First-principles data

Compound	Case	Functional	Mean d_Si-Si to the surface prior to the kick [Å]	Si-Br bond length within the group before the kick [Å]	Total Bader charge of the group before recoil [e]
H-passivated Si(111) (one H per top-layer Si) after substitution of Br for H at 0.9 nm⁻²	recoil ejection of SiBr from the surface, SiBr group with 3 Si–Si bonds to the solid and its Si at 2.26 Å below the outermost atom, launched as a whole along the outward normal, 1.15 nm² surface cell, T = 0 K	DFT (r2SCAN)	2.34	2.26	-0.24